{"formula": "orthorhombic CN4Si2", "sg": "No. 41", "case": "Mn interstitial", "xc": "DD-RSH-CAM", "remark": "a lower state may be missing; the carriers may be the host's own; a charge may not be stable; this method missed its lab check", "lowest stable charge [e]": -3}
{"formula": "2H-MoSe2", "sg": "No. 194", "case": "substitutional B on the Mo site", "xc": "DD-RSH-CAM", "remark": "this method missed its lab check", "lowest stable charge [e]": -2}
{"formula": "ferroelectric LiNbO3", "sg": "No. 161", "case": "substitutional Na on the Nb site", "xc": "DD-RSH-CAM", "lowest stable charge [e]": -4}
{"formula": "cubic AlAs8Ga7", "sg": "No. 216", "case": "substitutional P on the Al site, alloy with an ordered atomic arrangement", "xc": "DD-RSH-CAM", "remark": "a charge may not be stable", "lowest stable charge [e]": -1}
{"formula": "cubic Al3As4In", "sg": "No. 215", "case": "substitutional Re on the Al site, alloy with an ordered atomic arrangement", "xc": "HSE06", "lowest stable charge [e]": -1}
{"formula": "HfO4Zr", "sg": "No. 2", "case": "Ti interstitial, alloy with an ordered atomic arrangement", "xc": "HSE06", "remark": "a lower state may be missing; a charge may not be stable; the carriers may be the host's own; this method missed its lab check", "lowest stable charge [e]": -2}
{"formula": "cubic AlGa3P4", "sg": "No. 215", "case": "substitutional Pb on the Al site, alloy with an ordered atomic arrangement", "xc": "HSE06", "remark": "a charge may not be stable; this method missed its lab check", "lowest stable charge [e]": -1}
{"formula": "tellurantimony (Sb2Te3)", "case": "substitutional Re on the Sb site", "xc": "DD-RSH-CAM", "remark": "this method missed its lab check", "lowest stable charge [e]": 0.00}
{"formula": "inverse spinel O4SnZn2", "sg": "No. 91", "case": "substitutional B on the Sn site", "xc": "r²SCAN with HSE06 band edges", "remark": "a further charge may be stable; this method missed its lab check", "lowest stable charge [e]": -1}
{"formula": "bixbyite La2O3", "case": "Ag interstitial", "xc": "HSE06", "remark": "a further charge may be stable; a lower state may be missing; the carriers may be the host's own; a charge may not be stable; this method missed its lab check", "lowest stable charge [e]": -1}
{"formula": "rhombohedral FOY", "case": "substitutional As on the O site", "xc": "r²SCAN with HSE06 band edges", "remark": "this method missed its lab check", "lowest stable charge [e]": -1}
{"formula": "rhombohedral AlLaO3", "case": "substitutional Au on the La site", "xc": "HSE06", "remark": "a charge may not be stable", "lowest stable charge [e]": -4}
{"formula": "tetragonal O3PbTi", "sg": "No. 99", "case": "substitutional Rh on the Ti site", "xc": "DD-RSH-CAM", "remark": "a lower state may be missing", "lowest stable charge [e]": -3}
{"formula": "cubic AlAs4In3", "sg": "No. 215", "case": "substitutional Au on the In site, alloy with an ordered atomic arrangement", "xc": "DD-RSH-CAM", "remark": "a charge may not be stable", "lowest stable charge [e]": -2}
{"formula": "cubic MgSe8Zn7", "sg": "No. 216", "case": "Si interstitial, alloy with an ordered atomic arrangement", "xc": "DD-RSH-CAM", "remark": "a lower state may be missing; a charge may not be stable; a further charge may be stable; this method missed its lab check", "lowest stable charge [e]": -2}
{"formula": "alpha-Ga2O3", "sg": "No. 167", "case": "substitutional Be on the Ga site", "xc": "r²SCAN with HSE06 band edges", "remark": "a further charge may be stable; this method missed its lab check", "lowest stable charge [e]": -1}
{"formula": "luzonite-type AlAs4Ga3", "case": "substitutional Sb on the Al site, alloy with an ordered atomic arrangement", "xc": "DD-RSH-CAM", "remark": "a charge may not be stable", "lowest stable charge [e]": -1}